Simulation summary

| Formula | Symmetry | Case | Theory | Remark | E_form [eV/atom] | expt. |
|---|---|---|---|---|---|---|
| hexagonal AlCu | P-6m2 | - | PET-MAD-S 1.6 (machine-learned potential) | - | -0.1 | AlCu (C2/m): formation enthalpy -9.5 kcal/mol (298 K) |
| rhombohedral WSeTe | R3m | - | PBE+rVV10L | doubtful: it includes the strain energy of another functional's geometry | -0.3 | - |
| orthorhombic Hf₃AlN | Cmcm | - | DFT-PBE | doubtful: it includes the strain energy of another functional's geometry | -1.0 | - |
| Fe2SeTe | Pmmn | - | MACE-MPA-0 (machine-learned potential) | - | 0.0 | - |
| SnPbSe₂ | - | 2D form | DFT-PBE | doubtful: it includes the strain energy of another functional's geometry | -0.4 | - |
| monoclinic BaPb₂Zn₃O₆ | C2 | - | MACE-MPA-0 (machine-learned potential) | - | -1.6 | - |
| PbHgSe2 | R3m | sheet, 1 layer | MACE-MPA-0+D3(BJ) (machine-learned potential) | - | -0.1 | - |
| monoclinic GaAl₅As₆ | C2/m | - | DFT-PBE | - | -0.2 | - |
| cubic RuTeSe | P2₁3 | - | DFT-PBEsol | - | -0.4 | - |
| elpasolite Cs2NaScF6 | Fm-3m | - | DFT (r2SCAN) | doubtful: it includes the strain energy of another functional's geometry | -3.6 | - |
| rhombohedral GeSb₂SeTe₃ | R3m | - | DFT (r2SCAN) | doubtful: it includes the strain energy of another functional's geometry | -0.1 | - |
| hexagonal BaAlSi | P-6m2 | - | DFT (LDA) | doubtful: it includes the strain energy of another functional's geometry | -0.4 | - |
| CaGeN2 | I-42d | - | r2SCAN+D3(BJ) | doubtful: it includes the strain energy of another functional's geometry | -0.9 | - |
| trigonal InGaSeTe | P3m1 | 2D form, 1 layer thick | SevenNet-0+D3(BJ) (machine-learned potential) | - | -0.3 | - |
| orthorhombic ScNbB₂ | Pmn2₁ | - | MACE-MPA-0 (machine-learned potential) | - | -0.6 | - |
| monoclinic Bi₃SbSeTe₅ | Cm | 2D form, 1 layer thick | rVV10 | - | -0.1 | - |